Calculated properties

Crystal & System & Theory & Remark & Percentage contribution of carbon to the conduction band minimum (CBM) [%] & CBM spin splitting (minority − majority) [eV] \\
\hline
F-43m AlAs containing 6.8×10²⁰ cm⁻³ of C_Al defects (3.12% of Al sites) & periodic array of neutral dopants, at the undoped r2SCAN lattice, no spin-orbit coupling & r2SCAN & not checked against measurements & 4.8 & 0.023 \\